Compound; Space group; Case; Theory; Result; expt.
CsCl-type ScCu; -; -; SevenNet-0 (machine-learned potential); "Voigt–Reuss–Hill shear modulus 20.74 GPa; VRH Young's modulus 58.05 GPa; second-order elastic constant C11 119.8 GPa; second-order elastic constant C12 84.36 GPa; second-order elastic constant C44 23.06 GPa; Poisson's ratio νH in the Hill approximation 0.399"; -
GeSi3O8; C2; +3% biaxial strain in the (001) plane; DFT-PBE; volume 16.1 Å³/atom; -
MnFe4Co3; Pm; -0.5% uniaxial strain along [001]; MEAM (force field); volume 11.6 Å³/atom; -
rhombohedral graphite (C); R-3m; started as R-3m (form 1); rev-vdW-DF2; "Voigt–Reuss–Hill shear modulus 117.3 GPa; VRH Young's modulus 282.8 GPa; ΔE (vs. P63/mmc phase) 0.13 meV per atom; Poisson's ratio νH in the Hill approximation 0.206"; C (diamond, Fd-3m): shear modulus = 540 GPa (298 K, polycrystalline average), Young's modulus = 1141 GPa (indenter tip), Poisson's ratio = 0.07 (CVD)